DFT results

According to LAK + defect scattering theory, interstitial O in HfSi in Pnma (remark: not checked against measurements; only the initial slope, as a whole at.% may add far less; spin-orbit coupling would change it) has a residual resistivity in the dilute limit (averaged over directions) of 32.7 μΩ cm per at.%.

At the B3LYP-D4/C-PCM level, the second transition state in the aqueous cleavage of the Si-O bond of Si(OH)3-OSiH3 (a cluster model of SiO2) by water (helped by acetic acid) (3 further explicit waters, etchant at 1 mol/L, associative path; at this point: H transfer) shows a Si-O distance (bond to the leaving group) of 1.749 Å and a magnitude of the imaginary frequency of 693 cm-1.

At the r2SCAN on HSE06 geometries level, Al on Ga's site next to interstitial O in InGaZnO4 in P2/m (Ga and Zn ordered in rows, charge +1, spin 1/2, about Cs symmetry, nucleus: In with 6 O at 2.13 to 2.36 Å, 2.36 Å from the atom with the most spin) (remark: the isotropic part lacks core polarization) shows an isotropic ¹¹⁵In hyperfine coupling a of -16.8 MHz and an axial ¹¹⁵In hyperfine coupling b (A∥ = a + 2b) of -0.76 MHz.

According to r2SCAN ΔSCF, an O atom (neighbours Ga at 1.79 Å (which has 4 O), Ga at 1.98 Å (5 O), Ga at 1.98 Å (5 O); 2.69 Å from the defect) at interstitial H (charge -1; as H on metal; nearest metals Ga at 1.7 Å, Ga at 1.8 Å, Ga at 3.2 Å, Ga at 3.3 Å and Ga at 3.6 Å) in amorphous ternary oxide containing gallium and zinc in a mole ratio of 2 to 1 (remark: not checked against measurements; a learned potential made the glass; usually not the lowest form at this charge; includes a lasting rearrangement of the glass; without the cell's charged background, about 0.2 eV higher per unit of positive charge) has a core-level O 1s binding-energy shift (relative to its element's mean in the defect-free film) of 0.07 eV.

According to scalar-relativistic LDA, a pair of neutral La and Os atoms in vacuum (head-on approach along the lowest potential curve found, at the stated c.m. energy) (remark: not checked against measurements) has a distance of closest approach (at 1000 eV) of 0.763 Å and a distance of closest approach (at 3000 eV) of 0.565 Å.

At the PBE0-D3(BJ)/SMD//B3LYP-D4 level, the cleavage of the Ge–Si bond by aqueous HF<sub>2</sub>⁻ in the Ge(SiH<sub>3</sub>)F<sub>2</sub>-SiH<sub>3</sub> cluster model of SiGe (3 extra explicit H2O, [etchant] = 1 M, associative pathway) (remark: this method missed its lab check) shows a Gibbs energy of the third intermediate relative to the separated reactants (adduct, 25 °C) of 75.6 kJ/mol, a Gibbs energy of the fourth transition state relative to the separated reactants (Ge-Si breaks, 25 °C) of 146.4 kJ/mol, a Gibbs energy of the fourth intermediate relative to the separated reactants (with the bond broken and a new group on the center, 25 °C) of 133.6 kJ/mol and a Gibbs energy of the product complex relative to the separated reactants (25 °C) of -8.6 kJ/mol.

According to PBEsol on rescaled RPBE geometries, the F–vacancy complex in cubic Ni (nickel) in Fm-3m, no. 225 (FM) (remark: not checked against measurements) has a log10 of the vacancies per host atom needed to trap half of the F (100 °C) of -39.8, a log10 of the vacancies per host atom needed to trap half of the F (400 °C) of -23.0 and a log10 of the vacancies per host atom needed to trap half of the F (800 °C) of -15.2.

At the DFT (r2SCAN) level, an O substitutional on N neighboring an O substitutional on N in beta-silicon nitride (lowest formation energy configuration for each q) (remark: the pair may not be bound; its two charges lie on unlike sites or axes; not checked against measurements) shows a transition level above valence band (+2/0) of 2.49 eV, a pressure coefficient of the transition level's height above the valence band (+2/0) of 29 meV/GPa and a pressure coefficient of the transition level's depth below the conduction band (+2/0) of -15 meV/GPa.

At the HSE06-D3(BJ)//r2SCAN+rVV10 level, the reaction H(g) + NH2* → NH* + H2(g) (abstraction by a radical) at a surface C atom on otherwise H-terminated 4H-SiC(000-1) (an adjacent carbon terminated by hydrogen, lateral cell area 0.98 nm²) (remark: its k-points omit Γ, so the gap may be too wide) shows a calculated gap of the thin slab with its surface states (before the step) of 3.78 eV, a highest occupied level of the slab (before the step, relative to vacuum) of -4.68 eV, a lowest unoccupied level of the slab (before the step, relative to vacuum) of -0.90 eV, a calculated gap of the thin slab with its surface states (after the step, with any gaseous product gone) of 2.60 eV, a highest occupied level of the slab (after the step, with any gaseous product gone, relative to vacuum) of -4.97 eV and a lowest unoccupied level of the slab (after the step, with any gaseous product gone, relative to vacuum) of -2.36 eV.

At the HSE06 on r2SCAN+rVV10 geometries level, polar orthorhombic (Pca21) HfO2 with Ce on 3.12% of the cation sites (stress-free, one quasi-random Hf31CeO64 cell, uniform polarization reversal through the tetragonal structure) shows a calculated band gap (at the transition state) of 4.25 eV.

At the r2SCAN ΔSCF on HSE06 geometries level, a Hf atom (bonded to 7 O at 2.06 to 2.33 Å; 3.3 Å into the amorphous HfO2 from the interface) in a stack of amorphous HfO<sub>2</sub> film on amorphous SiO<sub>2</sub> (remark: atoms' shifts narrowly missed their lab check; one small model of the interface; the frozen core made Hf's shifts 21% too large in test molecules) shows a core-level Hf 4f binding-energy shift (relative to the mean line inside the amorphous HfO2) of 0.21 eV.

At the B2GP-PLYP-D3(BJ)//ωB97X-D3(BJ) level, the dissociative attachment process e + CS<sub>2</sub> → S + CS⁻ in the gas phase (remark: not checked against measurements) shows a thermochemical threshold energy at 0 K of 4.62 eV.

At the r2SCAN-D4//ωB97X-D3(BJ) level, the homogeneous gas-phase protolytic reaction between PtCl2(CO)2 and HCOOH producing Pt(HCOO)Cl(CO)2 and HCl (remark: the same calculation in ωB97M-V missed its lab check on activation energies) shows an activation enthalpy at 298 K (from separated reactants, singlet path) of 25.1 kJ/mol.

According to rev-vdW-DF2, the reaction CH2CHC(O)CHCCC* + O* → CH2CC(O)CHCCC* + OH* on Ir(211) (remark: the barrier may be far too high, as the path may not begin at the reactant's lowest pose) has a C-H distance in the transition state (breaking bond) of 1.52 Å, a H-O distance in the transition state (forming bond) of 1.38 Å, a magnitude of the transition state's imaginary frequency (rigid slab) of 1573 cm-1, a net Bader charge on the adsorbate in the transition state of -1.43 e and a zero-point correction to the forward barrier of -0.20 eV.

According to r2SCAN+rVV10, monoclinic (P21/c) Hf<sub>0.5</sub>Zr<sub>0.5</sub>O<sub>2</sub> where La occupies 6.25% of the cation sites and F occupies 3.12% of the anion sites (unstressed, disorder represented by a single Hf<sub>15</sub>Zr<sub>15</sub>La<sub>2</sub>O<sub>62</sub>F<sub>2</sub> quasirandom cell) has an effective coordination number of O of 3.4, a mean bond length of O of 2.142 Å, an effective coordination number of F of 2.7 and a mean bond length of F of 2.222 Å.

At the B3LYP-D4/C-PCM level, the intermediate in the aqueous cleavage of the Si-O bond of Si(OH)2-O in the ring Si(OH)2O(SiH2O) (a cluster model of strained SiO2) by HF (3 further explicit waters, etchant at 1 mol/L, associative path; at this point: adduct) shows a Si-O distance (bond to the leaving group) of 1.862 Å, a Si-F distance (new bond) of 1.690 Å and an angle between the new bond and the bond to the leaving group of 173 degrees.